We ran r2SCAN+rVV10 on the (1 0 1) facet of monoclinic AgCuSnTe3 (space group P21/m) (remark: perhaps lowered by a distortion) and found that its specific surface energy is 0.4 J m-2.

When monoclinic Li3Nb2VMoRu4Ge4 (space group Cm) (temperature: 300) is calculated with Boltzmann equation in PET-MAD, on a structure that the potential relaxed and DFT didn't, the coherence (tunnelling) conductivity normalised to total κ_L at room temperature (BTE, MLIP force constants) is 1.74 %, the fractional four-phonon scattering rate Γ_4/Γ_tot of heat-carrying phonons at room temperature from the Boltzmann transport equation (BTE) using an ML interatomic potential is 3.6 %, the Λ_50 at room temperature (phonon BTE, MLIP) is 60.0 nm, the lattice contribution to the a-axis thermal conductivity at room temperature (MLFF + BTE) is 12.52 W/(m K), the bb component of the lattice thermal conductivity tensor at room temperature (BTE with MLIP force constants) is 12.79 W/(m K) and the c-axis κ_lat at room temperature from Boltzmann transport with a machine-learned force field is 14.30 W/(m K).

We ran r2SCAN, for the best-conducting or the mean polarisation on tetragonal Y4BiO4Te (space group P4/mmm) and found that its lowest plasmon energy for the most conductive or the average polarisation is 1.66 eV.

We ran r²SCAN on rhombohedral Tl2InSbSe4 (space group R-3m) and found that its electronic contribution to the dielectric constant is 15.00, its minimum optical vibrational frequency is 31 cm⁻¹, its highest zone-centre vibrational frequency including the LO shift is 194 cm⁻¹, its maximum principal refractive index n_max is 4.03 and its ⟨Z*⟩(In) is 4.63 e.

We ran r2SCAN+rVV10 on monoclinic CsInAs4 (space group C2) and found that its density is 4.69 g cm⁻³, its E_compound − E_competing phases is 22 meV/atom and its cohesive energy (E_coh) is 2.99 eV/atom.

We ran GGA-PBEsol on cubic Zr4Au2B (space group Fd-3m) and found that its average volume per atom is 18 Å³ per atom.

When the (2 1 1) facet of tetragonal Cu3AlS4 (space group I-42m) is calculated with r²SCAN, the specific surface energy is 0.7 J m-2.

When hexagonal ScWC2 (space group P63/mmc) is calculated with r²SCAN, the net magnetization is 0.0 μB per atom.